Calculated properties

With r2SCAN+rVV10, we obtain for the reaction HfCl4 → HfCl3* + Cl* at a full inhibitor layer of 1-octanethiol (bound by OctSH → C8H17S* + ½ H2; 5.7 per nm²), less one molecule per cell, on clean (0001) facet of Ru (1.57 nm² supercell) (remark: the reference layer relaxed to a lower form) a Bader charge of the reacting Hf atom at the transition state of 2.06 e and a Bader charge of the reacting Cl atom at the transition state of -0.55 e.
Calculations on the reaction O-[C6H12BO2]* + HfCl4 → O-HfCl3* + [C6H12BO2]Cl at a full inhibitor layer of pinacolborane (bound by HBpin + H* → BC6H12O2* + H2; 3.3 per nm²) on non-crystalline HfO2 with 6.7 surface OH groups per square nanometer (1.19 nm² supercell) with HSE06-D3(BJ)//r2SCAN+rVV10 (remark: not checked against measurements; a surface atom is drawn up, over an unknown barrier; an unconfirmed saddle; includes a rearrangement of the surface; one patch of a glass that a learned potential made; other bonds change too; the top may be a constrained point on the way into the layer) yield a transition-state energy (relative to the separated reactants) of 1.08 eV and an activation barrier (from the adsorbed state) of 1.59 eV.
With transition-state theory on rev-vdW-DF2//r2SCAN+rVV10, we obtain for dicarbonyl(methylcyclopentadienyl)(nitrosyl)molybdenum adsorbed on a full inhibitor layer of acetic acid (bound by AcOH + OH* → C2H3O2* + H2O; 3.4 per nm²), less one molecule per cell, on amorphous SiO2 with 4.1 OH per nm² (1.45 nm² cell) (remark: not checked against measurements; one patch of a glass that a learned potential made; the slab has a lower form; with estimated vibrations) a Arrhenius activation energy of molecular desorption (250 °C) of 0.51 eV, a log10 of the rate constant of molecular desorption in s⁻¹ (150 °C) of 11.8 and a log10 of the rate constant of molecular desorption in s⁻¹ (250 °C) of 13.0.
With transition-state theory on rev-vdW-DF2//r2SCAN+rVV10, we obtain for tetrakis(dimethylamido)hafnium adsorbed on a full inhibitor layer of tris(dimethylamino)(methyl)silane (bound by SiMe(NMe2)3 → SiC5H15N2* + C2H6N*; 1.3 per nm²), less one molecule per cell, on bare W(110) (1.48 nm² cell, gas at 10 Pa) (remark: not checked against measurements; with estimated vibrations) a log10 of the equilibrium fractional coverage by the intact molecule, ignoring reactions (250 °C) of -2.9.
Calculations on the reaction Ru(cymene)(chd) → Ru(cymene)* + chd* (Ru(cymene)(chd) = (1,3-cyclohexadiene)(p-cymene)ruthenium) at a full inhibitor layer of acetic acid (bound by AcOH → C2H3O2* + ½ H2; 5.6 per nm²) on bare (100) face of TiN (1.78 nm² supercell, gas pressure 10 Pa) with transition-state theory on r2SCAN+rVV10 (remark: not checked against measurements; a surface atom is drawn up, over an unknown barrier; from a constrained structure, not a true saddle; its electronic state is in doubt; the final products' energy is unknown; the inhibitors move aside, over an unknown barrier; with estimated vibrations) yield a log10 of the net rate per site in s⁻¹, ignoring competing reactions (150 °C) of -71.5, a log10 of the net rate per site in s⁻¹, ignoring competing reactions (250 °C) of -58.3 and a log10 of the net rate per site in s⁻¹, ignoring competing reactions (350 °C) of -49.3.
Calculations on the reaction Si(OH)(OtBu)3 → Si(OtBu)3* + OH* (Si(OH)(OtBu)3 = tris(tert-butoxy)(hydroxy)silane) on bare Cu(111) (1.48 nm² cell, gas at 10 Pa) with transition-state theory on optB88-vdW//r2SCAN+rVV10 (remark: r2SCAN+rVV10 missed its lab check on sticking probabilities; with estimated vibrations) yield a log10 of the rate constant of the reaction from the adsorbed state in s⁻¹ (250 °C) of -2.2.